Computed values

Within PBEsol, MgCd2S3 (P-3m1) (+3% biaxial strain in the (0001) plane) is found to have a lowest optical phonon at the zone centre (negative if imaginary) of 75.12 cm⁻¹, a mean electronic relative permittivity of 7.982 and a long-wavelength refractive index (mean over directions) of 2.825.

SrPdGa (P-6m2) was studied in PBEsol, where its lowest optical phonon at the zone centre (negative if imaginary) equals 92.97 cm⁻¹, its resistivity from phonons at 300 K (in the basal plane) equals 22.31 μΩ cm, its resistivity from phonons at 300 K (along c) equals 44.13 μΩ cm, its electron-phonon coupling constant λ equals 0.695 and its electrons' mean free path at 300 K equals 4.966 nm.

trigonal TaSi₅C₆ (P3m1) was studied in PET-OMAD-S (machine-learned potential), where its lowest optical phonon at the zone centre (negative if imaginary) equals 59.55 cm⁻¹.

InGaAsSb (Cc) was studied in r2SCAN, where its lowest optical phonon at the zone centre (negative if imaginary) equals 54.35 cm⁻¹.

Within SOGGA, hexagonal RbScS₂ (P6₃/mmc) is found to have a lowest optical phonon at the zone centre (negative if imaginary) of 59.63 cm⁻¹.

orthorhombic ordered Zn₀.₅Hg₀.₅S (Pmn2₁) (under biaxial strain of +1.5% in the (001) plane, other dimensions fixed) was studied in PBEsol, where its lowest optical phonon at the zone centre (negative if imaginary) equals 21.66 cm⁻¹.

Within PBEsol, rhombohedral In₇As₆Sb (R3m) is found to have a lowest optical phonon at the zone centre (negative if imaginary) of 22.39 cm⁻¹, a mean lattice thermal conductivity at 300 K of 9.947 W/(m K), a lattice thermal conductivity across the c axis at 300 K of 10.72 W/(m K), a lattice thermal conductivity along the c axis at 300 K of 8.408 W/(m K) and a mean lattice thermal conductivity at 300 K with a single isotope of each element of 9.971 W/(m K).

tetragonal LiGaSe₂ (P4̄m2) was studied in BEEF-vdW, where its lowest optical phonon at the zone centre (negative if imaginary) equals 18.44 cm⁻¹.